BeZn4Se4Te (Imm2)
functional: evGW0@r²SCAN
calculated band-gap energy: 2.63 eV